Calculated properties

compound	system	theory	remark	electric quadrupole interaction constant C_Q(⁶⁷Zn) [MHz]
low-density amorphous InGaZnO4 (4.75 g/cm³)	Zn atom (bonded to 4 O; 3.82 Å from the defect) at interstitial H (charge -1; as H on metal; nearest metals In at 1.8 Å, Ga at 3.0 Å, Ga at 3.0 Å, In at 3.0 Å and Zn at 3.1 Å)	LAK on r2SCAN geometries	such values missed their lab check; a learned potential made the glass; usually not the lowest form at this charge; the sign means little, as η is near 1	25.2